## FeNiB2 (Pmn21)
AM05 results
remark: doubtful: it includes the strain energy of another functional's geometry
formation energy: -0.42 eV per atom

## ScVSiGe (Pm), 1 + 1 superlattice
PET-OMAD-S (machine-learned potential) results
formation energy: -0.58 eV per atom

## LaYAl2O6 (R32), 1 + 1 superlattice
PBEsol results
formation energy: -3.43 eV per atom

## PtSeTe (P3m1)
PBE results
remark: doubtful: it includes the strain energy of another functional's geometry
formation energy: -0.31 eV per atom

## sodium monoxide (Fm-3m)
MACE-MPA-0 (machine-learned potential) results
formation energy: -1.30 eV per atom
experiment: formation enthalpy -99.4 kcal/mol, or -1.44 eV/atom (anti-fluorite, 298 K)

## Cd4Zn2Se3S3 (Pc), 2/2 SL
PBEsol results
formation energy: -0.61 eV per atom

## In3GaAl2As6 (P-4m2)
PBEsol results
formation energy: -0.28 eV per atom

## In2AlSb3 (P3m1)
PBE results
formation energy: -0.12 eV per atom